Simulation summary

At the r²SCAN+rVV10 level, α-PbO2-type TiO2 with 2 Zn for Ti and 2 O vacancies in 8 formula units (lowest arrangement found, stress-free, space group P1) (remark: not checked against measurements; the α-PbO2-type cell is probably only metastable; the α-PbO2-type cell is partly reconstructed; the α-PbO2-type cell's phonons weren't tested) shows a smallest of the lattice parameters a, b and c of 4.802 Å, a length of the intermediate cell axis of 4.983 Å, a length of the longest unit-cell vector of 5.368 Å, a cell volume per formula unit of 31.06 Å3 and a maximum displacement from an ideal lattice site of 1.13 Å.